Computed values

HSE06 gives Al on Y's site next to Hf on Y's site in cubic Y2O3 (space group Ia-3) (in its lowest form at each charge) (remark: the supercell may bias an open shell's anisotropy; unreliable, as a carrier is only weakly bound; not checked against measurements) a defect level E(+1/0) − Ev, hydrostatic strain with ΔV/V₀ = -1.5% of 5.089 eV, a defect level E(+1/0) − Ev, hydrostatic strain with ΔV/V₀ = +1.5% of 5.018 eV, a thermodynamic transition level +1/0 above the valence band edge for -2% biaxial strain on (001), in the most stable defect orientation of 5.086 eV, a thermodynamic transition level +1/0 above the valence band edge for +2% biaxial strain on (001), in the most stable defect orientation of 4.988 eV, a thermodynamic transition level (+1/0) relative to the valence band maximum, uniaxial stress along [110] giving -1% strain, energetically preferred orientation of 5.059 eV and a thermodynamic transition level (+1/0) relative to the valence band maximum, uniaxial stress along [110] giving +1% strain, energetically preferred orientation of 5.047 eV. HSE06 predicts that nickel at an interstitial site in zinc-blende gallium(III) arsenide (space group F-43m) (energetically preferred configuration in each charge state) has a defect level E(+1/0) − Ev, hydrostatic strain with ΔV/V₀ = -1.5% of 0.657 eV, a defect level E(+1/0) − Ev, hydrostatic strain with ΔV/V₀ = +1.5% of 0.664 eV, a thermodynamic transition level +1/0 above the valence band edge for -2% biaxial strain on (001), in the most stable defect orientation of 0.645 eV, a thermodynamic transition level +1/0 above the valence band edge for +2% biaxial strain on (001), in the most stable defect orientation of 0.586 eV, a thermodynamic transition level (+1/0) relative to the valence band maximum, uniaxial stress along [110] giving -1% strain, energetically preferred orientation of 0.602 eV and a thermodynamic transition level (+1/0) relative to the valence band maximum, uniaxial stress along [110] giving +1% strain, energetically preferred orientation of 0.632 eV. HSE06 gives a chlorine–beryllium defect pair (Cl_O–Be_Ga) in beta-gallia (energetically preferred configuration in each charge state) (remark: the spin is unsure; the supercell may bias an open shell's anisotropy; not checked against measurements) a defect level E(+2/+1) − Ev, hydrostatic strain with ΔV/V₀ = -1.5% of 0.340 eV, a defect level E(+2/+1) − Ev, hydrostatic strain with ΔV/V₀ = +1.5% of 0.342 eV, a Fermi level above EV at which the stable charge state changes between +2 and +1, with +2% biaxial strain in the (001) plane of 0.050 eV, a CTL (+2/+1) referenced to the valence band edge at -1% strain, uniaxial loading along [100] of 0.440 eV and a CTL (+2/+1) referenced to the valence band edge at +1% strain, uniaxial loading along [100] of 0.235 eV. HSE06 gives a titanium–aluminum defect pair (Ti_Hf–Al_Hf) in HZO (space group Pc) (ordered alloy, lowest-energy configuration for each charge state) (remark: the supercell may bias an open shell's anisotropy; its two charges lie on unlike sites or axes; not checked against measurements) a defect level E(-1/-2) − Ev, hydrostatic strain with ΔV/V₀ = -1.5% of 4.042 eV, a defect level E(-1/-2) − Ev, hydrostatic strain with ΔV/V₀ = +1.5% of 3.867 eV, a Fermi level above EV at which the stable charge state changes between -1 and -2, with -2% biaxial strain in the (001) plane of 4.096 eV, a Fermi level above EV at which the stable charge state changes between -1 and -2, with +2% biaxial strain in the (001) plane of 3.885 eV, a CTL (-1/-2) referenced to the valence band edge at -1% strain, uniaxial loading along [100] of 3.928 eV and a CTL (-1/-2) referenced to the valence band edge at +1% strain, uniaxial loading along [100] of 3.968 eV. HSE06 predicts that a vacancy–beryllium defect pair (Va_B–Be_B) in cubic boron arsenide (energetically preferred configuration in each charge state) (remark: the spin is unsure; it may have changed its form; not checked against measurements) has a defect level E(0/-1) − Ev, hydrostatic strain with ΔV/V₀ = -1.5% of 0.417 eV, a thermodynamic transition level 0/-1 above the valence band edge for -2% biaxial strain on (001), in the most stable defect orientation of 0.427 eV and a thermodynamic transition level 0/-1 above the valence band edge for +2% biaxial strain on (001), in the most stable defect orientation of 0.261 eV. HSE06 predicts that a vacancy–beryllium defect pair (Va_N–Be_Al) in wurtzite aluminum nitride (energetically preferred configuration in each charge state) (remark: not checked against measurements) has a defect level E(+1/0) − Ev, hydrostatic strain with ΔV/V₀ = -1.5% of 1.605 eV, a defect level E(+1/0) − Ev, hydrostatic strain with ΔV/V₀ = +1.5% of 1.758 eV, a Fermi level above EV at which the stable charge state changes between +1 and 0, with -2% biaxial strain in the (001) plane of 1.710 eV, a Fermi level above EV at which the stable charge state changes between +1 and 0, with +2% biaxial strain in the (001) plane of 1.659 eV, a thermodynamic transition level (+1/0) relative to the valence band maximum, uniaxial stress along [100] giving -1% strain, energetically preferred orientation of 1.683 eV and a thermodynamic transition level (+1/0) relative to the valence band maximum, uniaxial stress along [100] giving +1% strain, energetically preferred orientation of 1.671 eV. HSE06 gives a gallium–chlorine defect pair (Ga_Al–Cl_O) in corundum (aluminium oxide) (energetically preferred configuration in each charge state) (remark: not checked against measurements) a defect level E(+1/-1) − Ev, hydrostatic strain with ΔV/V₀ = -1.5% of 6.779 eV, a defect level E(+1/-1) − Ev, hydrostatic strain with ΔV/V₀ = +1.5% of 6.522 eV, a Fermi level above EV at which the stable charge state changes between +1 and -1, with -2% biaxial strain in the (001) plane of 6.966 eV, a Fermi level above EV at which the stable charge state changes between +1 and -1, with +2% biaxial strain in the (001) plane of 6.126 eV, a thermodynamic transition level (+1/-1) relative to the valence band maximum, uniaxial stress along [100] giving -1% strain, energetically preferred orientation of 6.690 eV and a thermodynamic transition level (+1/-1) relative to the valence band maximum, uniaxial stress along [100] giving +1% strain, energetically preferred orientation of 6.549 eV. HSE06 predicts that a titanium–scandium defect pair (Ti_Mg–Sc_Mg) in B1 magnesia (energetically preferred configuration in each charge state) (remark: the supercell may bias an open shell's anisotropy; not checked against measurements) has a defect level E(+1/0) − Ev, hydrostatic strain with ΔV/V₀ = -1.5% of 5.692 eV, a defect level E(+1/0) − Ev, hydrostatic strain with ΔV/V₀ = +1.5% of 5.656 eV, a thermodynamic transition level +1/0 above the valence band edge for -2% biaxial strain on (001), in the most stable defect orientation of 5.633 eV, a thermodynamic transition level +1/0 above the valence band edge for +2% biaxial strain on (001), in the most stable defect orientation of 5.620 eV, a thermodynamic transition level (+1/0) relative to the valence band maximum, uniaxial stress along [110] giving -1% strain, energetically preferred orientation of 5.629 eV and a thermodynamic transition level (+1/0) relative to the valence band maximum, uniaxial stress along [110] giving +1% strain, energetically preferred orientation of 5.613 eV. HSE06 predicts that a gallium dopant on a phosphorus site in zinc-blende indium(III) phosphide (energetically preferred configuration in each charge state) (remark: the same atoms are lower as another defect; the spin is unsure) has a defect level E(+1/0) − Ev, hydrostatic strain with ΔV/V₀ = -1.5% of 0.497 eV, a defect level E(+1/0) − Ev, hydrostatic strain with ΔV/V₀ = +1.5% of 0.531 eV, a thermodynamic transition level +1/0 above the valence band edge for -2% biaxial strain on (001), in the most stable defect orientation of 0.298 eV, a thermodynamic transition level +1/0 above the valence band edge for +2% biaxial strain on (001), in the most stable defect orientation of 0.368 eV, a thermodynamic transition level (+1/0) relative to the valence band maximum, uniaxial stress along [110] giving -1% strain, energetically preferred orientation of 0.442 eV and a thermodynamic transition level (+1/0) relative to the valence band maximum, uniaxial stress along [110] giving +1% strain, energetically preferred orientation of 0.451 eV. HSE06 predicts that vanadium (V, which isn't a vacancy) on Zn's site in zinc-blende ZnS (space group F-43m) (in its lowest form at each charge) (remark: not checked against measurements) has a defect level E(+1/0) − Ev, hydrostatic strain with ΔV/V₀ = -1.5% of 1.785 eV, a defect level E(+1/0) − Ev, hydrostatic strain with ΔV/V₀ = +1.5% of 1.787 eV, a thermodynamic transition level +1/0 above the valence band edge for -2% biaxial strain on (001), in the most stable defect orientation of 1.709 eV, a thermodynamic transition level +1/0 above the valence band edge for +2% biaxial strain on (001), in the most stable defect orientation of 1.658 eV, a thermodynamic transition level (+1/0) relative to the valence band maximum, uniaxial stress along [110] giving -1% strain, energetically preferred orientation of 1.735 eV and a thermodynamic transition level (+1/0) relative to the valence band maximum, uniaxial stress along [110] giving +1% strain, energetically preferred orientation of 1.741 eV. HSE06 gives a magnesium–hafnium defect pair (Mg_In–Hf_In) in bixbyite indium sesquioxide (space group Ia-3) (energetically preferred configuration in each charge state) (remark: the supercell may bias an open shell's anisotropy; not checked against measurements) a defect level E(+1/0) − Ev, hydrostatic strain with ΔV/V₀ = -1.5% of 0.379 eV, a defect level E(+1/0) − Ev, hydrostatic strain with ΔV/V₀ = +1.5% of 0.421 eV, a thermodynamic transition level +1/0 above the valence band edge for -2% biaxial strain on (001), in the most stable defect orientation of 0.438 eV, a thermodynamic transition level +1/0 above the valence band edge for +2% biaxial strain on (001), in the most stable defect orientation of 0.447 eV, a thermodynamic transition level (+1/0) relative to the valence band maximum, uniaxial stress along [110] giving -1% strain, energetically preferred orientation of 0.409 eV and a thermodynamic transition level (+1/0) relative to the valence band maximum, uniaxial stress along [110] giving +1% strain, energetically preferred orientation of 0.412 eV. HSE06 gives Y on La's site next to interstitial O in hexagonal La2O3 (space group P-3m1) (in its lowest form at each charge) (remark: not checked against measurements) a defect level E(+2/0) − Ev, hydrostatic strain with ΔV/V₀ = -1.5% of 1.017 eV, a defect level E(+2/0) − Ev, hydrostatic strain with ΔV/V₀ = +1.5% of 1.116 eV, a Fermi level above EV at which the stable charge state changes between +2 and 0, with +2% biaxial strain in the (001) plane of 1.124 eV, a thermodynamic transition level (+2/0) relative to the valence band maximum, uniaxial stress along [100] giving -1% strain, energetically preferred orientation of 1.013 eV and a thermodynamic transition level (+2/0) relative to the valence band maximum, uniaxial stress along [100] giving +1% strain, energetically preferred orientation of 1.054 eV.